compound	space group	method	remark	result
Sr4Zr3PbO12	P-1	GGA-PBEsol	-	isotropic aggregate VS 3.584 km/s; ΘD (elastic) 494.5 K
Fe8Al intermetallic	#139	GGA-PBEsol	-	isotropic aggregate VS 3.668 km/s; ΘD (elastic) 547.5 K
Fr2Li3I4Br	C2/m	PET-MAD-S 1.6+D3(BJ) (machine-learned potential)	-	isotropic aggregate VS 1.287 km/s; ΘD (elastic) 128.0 K
Rb2CsKAg4Te4	#12	PET-OMAD-S (machine-learned potential)	-	isotropic aggregate VS 1.650 km/s; ΘD (elastic) 169.0 K
Ca4IrRhAg2N2	#139	MACE-MPA-0 (machine-learned potential)	-	isotropic aggregate VS 2.405 km/s; ΘD (elastic) 296.9 K
LiCuIn2Te2Se2	Fmm2	PBE0-1/3	-	isotropic aggregate VS 1.891 km/s; ΘD (elastic) 206.8 K
Ba6SrMg2Ca3 intermetallic	#44	PET-OMAD-S (machine-learned potential)	-	isotropic aggregate VS 1.381 km/s; ΘD (elastic) 129.3 K
AgInSnTe3Se	#1	GGA-PBEsol	-	isotropic aggregate VS 1.554 km/s; ΘD (elastic) 162.9 K; hole conductivity effective mass (directional harmonic mean) 0.227 m_e
Mg2Hg4Se5S	#8	PET-OMAD-S (machine-learned potential)	-	isotropic aggregate VS 1.405 km/s; ΘD (elastic) 157.1 K
yttrium niobium oxide (Y3NbO7)	#63	GGA-PBEsol	-	isotropic aggregate VS 3.966 km/s; ΘD (elastic) 560.7 K
Sn3Ge2SiN8	R3m	HSE06 hybrid DFT	-	isotropic aggregate VS 4.746 km/s; ΘD (elastic) 701.8 K
CoAsTe	Pmn21	GGA-PBEsol	-	isotropic aggregate VS 3.144 km/s; ΘD (elastic) 396.7 K
Cu2Ga4As2SeS3	#5	PET-MAD-S 1.6 (machine-learned potential)	-	isotropic aggregate VS 2.666 km/s; ΘD (elastic) 322.8 K
Nb2MoAl9	Fmmm	HSE06 hybrid DFT	-	isotropic aggregate VS 4.804 km/s; ΘD (elastic) 634.2 K
Hf3TaRh4 intermetallic	#8	PET-OMat-S (machine-learned potential)	-	isotropic aggregate VS 1.916 km/s; ΘD (elastic) 248.3 K
K2CdThTe3S	Pm	GGA-PBEsol	-	isotropic aggregate VS 1.521 km/s; ΘD (elastic) 154.2 K
TaNbSiGe	#25	HSE06 hybrid DFT	-	isotropic aggregate VS 2.662 km/s; ΘD (elastic) 351.0 K
Pd6CuAg2Zn3	P-1	PET-MAD-S 1.6 (machine-learned potential)	-	isotropic aggregate VS 1.947 km/s; ΘD (elastic) 266.7 K
magnesium cadmium mercury selenide (MgCdHgSe3)	#44	GGA-PBEsol	-	isotropic aggregate VS 1.603 km/s; ΘD (elastic) 177.8 K
Ca2ZnPAs	#36	GGA-PBEsol	-	isotropic aggregate VS 3.069 km/s; ΘD (elastic) 360.5 K
Pd2Au8InSn intermetallic	#2	SevenNet-l3i5 (machine-learned potential)	-	isotropic aggregate VS 0.870 km/s; ΘD (elastic) 112.0 K
Nb2NiPt3 intermetallic	#5	r2SCAN meta-GGA	-	isotropic aggregate VS 2.567 km/s; ΘD (elastic) 346.0 K
Au4Sn3GeAs4	#1	SevenNet-l3i5 (machine-learned potential)	-	isotropic aggregate VS 1.242 km/s; ΘD (elastic) 140.9 K
copper scandium aluminum oxide (Cu3ScAl2O6)	#12	PET-MAD-S 1.6 (machine-learned potential)	-	isotropic aggregate VS 3.891 km/s; ΘD (elastic) 585.5 K
MgAg2SiSe4	#31	HSE06 hybrid DFT	-	isotropic aggregate VS 1.799 km/s; ΘD (elastic) 205.1 K
TaAl2W6Ti3 intermetallic	#44	EAM (force field)	doubtful: it relaxed to a cell whose proportions differ from the given one's by over 8%	isotropic aggregate VS 2.573 km/s; ΘD (elastic) 334.9 K
indium nickel telluride (In2Ni2Te)	#187	GGA-PBEsol	-	isotropic aggregate VS 1.724 km/s; ΘD (elastic) 214.4 K
Li2MgSnSe3S	#1	GGA-PBEsol	-	isotropic aggregate VS 1.881 km/s; ΘD (elastic) 216.3 K
lithium cadmium titanium carbide (Li2CdTi6C3)	#8	r2SCAN meta-GGA	doubtful	isotropic aggregate VS 2.902 km/s; ΘD (elastic) 392.8 K
Mg4SiGe3N8	P1	PET-MAD-S 1.6 (machine-learned potential)	-	isotropic aggregate VS 4.862 km/s; ΘD (elastic) 712.6 K
Ge3C	#156	DFT-LDA	-	isotropic aggregate VS 3.187 km/s; ΘD (elastic) 416.3 K
ordered Sr0.75Ca0.25Se2	#3	PET-OMat-S (machine-learned potential)	-	isotropic aggregate VS 1.769 km/s; ΘD (elastic) 191.3 K